DFT results

At the r²SCAN+rVV10 level, polar orthorhombic (Pca21) ZrO2 with Al on 3.12% of the cation sites and F on 1.56% of the anion sites (stress-free, one quasi-random Zr31AlO63F cell, uniform polarization reversal with oxygen crossing the cation planes, through Pbcm) (remark: this method missed its lab check; real films switch at far lower fields) shows an intrinsic coercive field for forward switching, from the steepest slope of the energy path of 12.4 MV/cm and a backward-switching intrinsic Ec, from the steepest gradient of the energy–polarization path of 12.4 MV/cm.
According to r²SCAN on HSE06 geometries, N on C's site next to a vacancy of C in 4H-SiC [P63mc] (4H polytype, charge 0, spin 1/2, on the hexagonal site of C and the quasi-cubic site of C, about Cs symmetry, nucleus: C with 4 Si at 1.87 to 1.89 Å, 1.88 Å from the atom with the most spin, mean of 2 alike) (remark: in a test radical the isotropic part was over 25% off the all-electron value) has an isotropic ¹³C hyperfine coupling constant of 7.85 MHz and a ¹³C anisotropic hyperfine parameter b (A∥ = a + 2b) of 2.02 MHz.
At the rev-vdW-DF2 level, SiH2CH2CHCH2 on Si-terminated NiSi2(111) shows a shortest C-Si distance (adsorbate C, surface Si) of 1.95 Å, a nearest-neighbour distance from adsorbate Si to surface Si of 2.35 Å, a largest C-C bond length inside the adsorbate of 1.57 Å, an internal C-Si bond length of the adsorbate of 1.91 Å and an internal Si-H bond length of the adsorbate of 1.50 Å.
According to TASK on r²SCAN+rVV10 geometries, a shorted capacitor of tetragonal (P4mm) PbZr0.5Ti0.5O3 (001) between IrO2-ended SrIrO3(001) electrodes (17 cation planes thick, ending in PbO, ordered alloy, cubic perovskite SrIrO3 strained to fit the film, abrupt single-domain model) (remark: not checked against measurements; sensitive to spin) has an internal electric field along the film normal (positive along the polarization) of -4.1 MV/cm.